First-principles data

r²SCAN+rVV10 predicts that Co7 Ir1 (Fm3̄m, #225) (same cell size and shape as IrRh₇) has a density of states within about 0.2 eV of the Fermi energy of 0.665 states/eV per atom, a spin polarization near the Fermi level of -65.78 % and a maximum site-projected spin moment of 2.108 Bohr magnetons.
LDA gives NbCo2Cu (Fm-3m) (+0.75% biaxial strain in the (001) plane) a density of states within about 0.2 eV of the Fermi energy of 0.359 states/eV per atom, a mean carrier speed at the Fermi energy of 3.643 10⁵ m/s, an energy relative to the unstrained structure of 0.257 meV per atom and a half-trace of the in-plane stress tensor (compression negative) of 0.760 GPa.
HSE06 gives Fe2 Mn1 N1 Zn1 (P4/mmm, #123) ((110) biaxial strain, ε = +2%) a density of states within about 0.2 eV of the Fermi energy of 0.232 states/eV per atom, a spin polarization near the Fermi level of -49.58 %, a maximum site-projected spin moment of 3.559 Bohr magnetons, an energy relative to the unstrained structure of 3.230 meV per atom and a half-trace of the in-plane stress tensor (compression negative) of 3.437 GPa.
PBEsol gives Ge3 Sn1 (P3m1, #156) (-1% uniaxial deformation along [112̄0]) a density of states within about 0.2 eV of the Fermi energy of 0.098 states/eV per atom, an energy relative to the unstrained structure of 0.766 meV per atom and a uniaxial stress (tension positive) of -0.924 GPa.
r²SCAN+rVV10+SOC predicts that C1 Ge3 Si4 (P4̄m2, #115) has a density of states within about 0.2 eV of the Fermi energy of 0.033 states/eV per atom.
r2SCAN gives Pd1 Te1 (R3m, #160) a density of states within about 0.2 eV of the Fermi energy of 0.427 states/eV per atom.
BEEF-vdW gives As4 Cd2 Si1 Sn1 (I4̄2m, #121) a density of states within about 0.2 eV of the Fermi energy of 0.153 states/eV per atom.
HSE06+D3(BJ) gives NbW2S4Te2 (Cm) (at 1.5 GPa) a density of states within about 0.2 eV of the Fermi energy of 0.315 states/eV per atom.
SCAN gives Cu1 Ir2 Zn3 (Cmmm, #65) a density of states within about 0.2 eV of the Fermi energy of 0.203 states/eV per atom.
r2SCAN gives C1 Ga1 Mo2 (R3m, #160) a density of states within about 0.2 eV of the Fermi energy of 0.485 states/eV per atom and a mean carrier speed at the Fermi energy of 4.779 10⁵ m/s.
r²SCAN+SOC predicts that Cd1 Cs1 Sb1 (P4/nmm, #129) (same cell size and shape as CsCdAs) has a density of states within about 0.2 eV of the Fermi energy of 0.041 states/eV per atom.
LDA gives TiTa2Mo6 (P-31m) a density of states within about 0.2 eV of the Fermi energy of 0.636 states/eV per atom.
v2-sregTM predicts that Ir2 La2 Ni1 (Immm, #71) ((001) biaxial strain, ε = +3%) has a density of states within about 0.2 eV of the Fermi energy of 0.518 states/eV per atom.
LDA predicts that Sc2TiSe4 (Cmmm) (on the lattice of Sc2HfSe4) has a density of states within about 0.2 eV of the Fermi energy of 0.728 states/eV per atom.
r2SCAN gives C1 Mo1 N1 Ti1 (P2/m, #10) a density of states within about 0.2 eV of the Fermi energy of 0.446 states/eV per atom.
HSE06+D3(BJ) gives Ag1 Ge1 S2 Se1 (C2/m, #12) ((001) biaxial strain, ε = -1.5%) a density of states within about 0.2 eV of the Fermi energy of 0.414 states/eV per atom, an energy relative to the unstrained structure of 2.022 meV per atom and a half-trace of the in-plane stress tensor (compression negative) of -0.957 GPa.
LDA gives Cu2 Nb1 Si4 Ta1 (P4mm, #99) a density of states within about 0.2 eV of the Fermi energy of 0.186 states/eV per atom.
r2SCAN predicts that Ge2 Sr1 Zn2 (P3̄m1, #164) (same cell size and shape as SrSn₂Ge₂) has a density of states within about 0.2 eV of the Fermi energy of 0.589 states/eV per atom, an intraband plasma frequency ωp (isotropic average) of 3.207 eV, a basal-plane Drude plasma energy ħω_p of 3.146 eV, a c-axis unscreened plasma energy of 3.326 eV, an orientationally averaged ρλ figure of merit of 22.34 10⁻¹⁶ Ω m² and a resistivity–mean free path product in the basal plane of 21.80 10⁻¹⁶ Ω m².
PBEsol gives Au1 Pd2 V1 (P4/mmm, #123) (same cell size and shape as VPd₂Cu) a density of states within about 0.2 eV of the Fermi energy of 0.817 states/eV per atom and a mean carrier speed at the Fermi energy of 3.886 10⁵ m/s.
HISS+SOC gives Ru5Ni (P-6m2) (on the lattice of Ru5Pt) a density of states within about 0.2 eV of the Fermi energy of 0.701 states/eV per atom.
HSE06 predicts that In (I4/mmm, #139) has a density of states within about 0.2 eV of the Fermi energy of 0.368 states/eV per atom and a mean carrier speed at the Fermi energy of 18.20 10⁵ m/s.
PBEsol gives Ga1 Ge1 V4 (P4/mmm, #123) a density of states within about 0.2 eV of the Fermi energy of 0.766 states/eV per atom, a G_Hill of 90.30 GPa, a VRH-averaged elastic modulus E of 232.7 GPa, a c11 of 265.0 GPa, a c12 of 165.9 GPa and a c13 of 120.3 GPa.
HSE06 predicts that Al2 Cu1 Ir1 W2 (F222, #22) has a density of states within about 0.2 eV of the Fermi energy of 0.280 states/eV per atom.
SCAN gives Co1 Se2 Ti6 (P6̄2m, #189) a density of states within about 0.2 eV of the Fermi energy of 0.648 states/eV per atom.